Calculated properties

orthorhombic Ca2Mn4N2AsP [Amm2]
functional: DFT (PBEsol)
remark: not the ground state
energy of mixing from CaMn2NP and CaMn2NAs in the Cmcm structure: -0.416 meV/atom
Poisson's ratio (Hill average): 0.289
longitudinal speed of sound in a polycrystal: 6.895 km/s
transverse speed of sound in a polycrystal: 3.759 km/s
elastic Debye temperature: 533.1 K